Simulation summary

rMS-RPBEl run on Cu₂ZrGe (Fm-3m) finished: formation energy = -0.18 eV per atom
HSE06 run on Bi₃AlIn₄Sb₂ (C2) (remark: doubtful: it includes the strain energy of another functional's geometry) finished: formation energy = -0.13 eV per atom
r2SCAN run on Co₂VTiSb₂ (P-4m2) finished: formation energy = -0.42 eV per atom
PBEsol run on YAl₅ (P4/mmm) finished: formation energy = -0.14 eV per atom
HSE06 run on NbTiSc₂Ge₂ (P-4m2) finished: formation energy = -0.80 eV per atom
HSE06 run on PtRhY (Imma) (remark: doubtful: it includes the strain energy of another functional's geometry) finished: formation energy = -1.06 eV per atom
PBEsol run on Tl₄H₂SeSBr₂ (Pm) finished: formation energy = -0.47 eV per atom
LDA run on RuW (P4/nmm) finished: formation energy = 0.13 eV per atom
HSE06 run on PbH₄O₂BrCl (Cm) finished: formation energy = -1.07 eV per atom
vdW-DF2 run on MgSc2HfO6 (R3) finished: formation energy = -3.75 eV per atom
GAM run on Al₃In₅P₅As₃ (P3m1) finished: formation energy = 0.03 eV per atom
vdW-DF-cx run on B2 RuV finished: formation energy = -0.24 eV per atom
HSE06 run on beta-Nb₂C finished: formation energy = -0.65 eV per atom [experiment: Nb2C (Co2N type): formation enthalpy -44.5 kcal/mol (298 K)]
r2SCAN run on Ni₂Pd₂GeSi (P4mm) finished: formation energy = -0.55 eV per atom
LDA run on Zn₂CdO₃ (P6₃mc) (remark: doubtful: it includes the strain energy of another functional's geometry) finished: formation energy = -1.55 eV per atom
r2SCAN run on In₃BP₃As (Cm) finished: formation energy = -0.14 eV per atom
r2SCAN+D3(BJ)-ATM run on RhPdZnAl (P4mm) finished: formation energy = -0.83 eV per atom
PET-MAD-S 1.6 (machine-learned potential) run on AgAl3Sb2Te2 (P-4m2) finished: formation energy = -0.34 eV per atom
rVV10 run on Pb₅SnO₈ (P-1) finished: formation energy = -1.28 eV per atom
PET-OMat-S (machine-learned potential) run on InNi₄Ge₃ (Im-3m) finished: formation energy = -0.04 eV per atom
PBEsol run on In₂BaO₄ (Fd-3m) finished: formation energy = -1.93 eV per atom
r2SCAN run on BaPt2Al2 (I4/mmm) finished: formation energy = -1.00 eV per atom
SevenNet-l3i5+D3(BJ) (machine-learned potential) run on ScAsO₄ (P2/c) finished: formation energy = -2.25 eV per atom
PBEsol run on RbCsMgBr3Cl (Imm2) finished: formation energy = -1.87 eV per atom
LDA run on BeZn3S3Te (P3m1) (remark: doubtful: it includes the strain energy of another functional's geometry) finished: formation energy = -0.72 eV per atom
HSE06 run on SnZn₂Ag₄GeS₈ (P1) finished: formation energy = -0.50 eV per atom
MS-PBEl run on AgSrP (P-6m2) finished: formation energy = -0.74 eV per atom
SOGGA run on GaSb₄P₂As₃ (Imm2) finished: formation energy = 0.26 eV per atom
LDA run on GaV₅ (Cmmm) finished: formation energy = -0.14 eV per atom
SevenNet-0 (machine-learned potential) run on NaRbI₂O₆ (Pm) finished: formation energy = -0.97 eV per atom
HSE06 run on PdAgO2 (P63/mmc) finished: formation energy = -0.10 eV per atom
BEEF-vdW run on AuK₄Cl₃ (Pm-3m) finished: formation energy = -1.69 eV per atom